WMoSSe3 (space group No. 11) | HSE06 hybrid DFT | computed E_g (direct): 1.814 eV
KRhF6, (11-20)-oriented film, about 8 Å thick, with Br for the outermost F | HSE06 hybrid DFT (remark: doubtful: a missing or small moment may come from starting with too little spin, or none) | computed E_g (direct): 1.143 eV
RaBe2P2 (space group No. 139) | GGA-PBEsol | computed E_g (direct): 0.371 eV
InAl2P3(010) surface (space group No. 9), 5.9 Å film | r2SCAN meta-GGA | computed E_g (direct): 1.002 eV
Rb2PdF3Br(110) surface (space group No. 38), 5.4 Å film | HISS (remark: doubtful: the cells may differ in a second way, such as a distortion that only some of them made, so their differences needn't come from the stated change) | computed E_g (direct): 4.159 eV
GeSi2(110) surface (space group No. 141), 9.6 Å film, hydrogen-capped | HISS | computed E_g (direct): 2.213 eV
Al6AsSb5 (space group C2) | HSE12 | computed E_g (direct): 1.927 eV | m_h* (harmonic average over directions): 0.211 m0
BeCdO2 (space group No. 122) | GGA-PBEsol | computed E_g (direct): 1.502 eV
Bi5Sb7, (010)-oriented film, about 13 Å thick ({11-20} on the underlying hexagonal axes), with P for the outermost Sb | HSE06 hybrid DFT | computed E_g (direct): 0.641 eV
RuSbP (space group No. 31) | HSEsol | computed E_g (direct): 1.319 eV | m_h* (harmonic average over directions): 0.666 m0
In2HfO5 (space group No. 63) | HSE06 hybrid DFT | computed E_g (direct): 4.200 eV
NaCdAs(110) surface (space group No. 216), 18.4 Å film | SCAN+rVV10 | computed E_g (direct): 0.211 eV
Cs3Ag2Cl3Br2(100) surface (space group No. 139), 10.2 Å film | HISS | computed E_g (direct): 4.605 eV
InGa2As2Sb (space group I-4m2), (100) surface, 8.4 Å film | HSE12 | computed E_g (direct): 1.465 eV
barium metatantalate (space group No. 12) | HISS+SOC | computed E_g (direct): 6.549 eV | m_h* (harmonic average over directions): 1.267 m0 [lab value: BaTa2O6 (tetragonal, P4/mbm): band gap = 3.8 eV]
MgPbSSe (space group No. 187) | HSE06@PBE | computed E_g (direct): 1.512 eV
La2NiZnO6(11-20) surface (space group No. 148), 11.0 Å film | HSE06 hybrid DFT | computed E_g (direct): 1.934 eV
SrCaSi(110) surface (space group No. 216), 7.8 Å film | evGW0@r2SCAN | computed E_g (direct): 1.191 eV
ScBiSe3 (space group P21/m) | HSE06 hybrid DFT | computed E_g (direct): 1.784 eV
LiScSi2O6 pyroxene(001) surface (space group No. 15), 5.0 Å film | MS-PBEl | computed E_g (direct): 3.591 eV
GeSb2SeTe3 (space group No. 6) | r2SCAN+rVV10 | computed E_g (direct): 0.416 eV
germania, (001)-oriented film, about 10 Å thick, with Te for the outermost O | HSEsol | computed E_g (direct): 2.375 eV
BaPb2C2O6F2 (space group R-3m), sheet, 3 layers | HSE06 hybrid DFT | computed E_g (direct): 5.320 eV
InGa3PSb3(010) surface (space group No. 1), 10.7 Å film | GGA-PBEsol | computed E_g (direct): 0.606 eV